Simulation summary

Compound  Symmetry  Theory  Lattice parameter a [Å]  Unit cell dimension c [Å]  Theoretical density [g/cc]  Mean nearest-neighbour (NN) spacing [Å]
CaPtGaAl2  I4mm  r2SCAN  4.167  11.04  6.221  2.630